crystal	case	functional	remark	energy to desorb the etch product [eV]
non-crystalline AlF$_{3}$	reaction AlI2* + F* → Al vacancy + AlFI2(g) at a top Al atom (originally bonded to 5 F), 1.39 nm² cell	RPBE//r²SCAN+rVV10	not checked against measurements; one site of one small amorphous model	1.75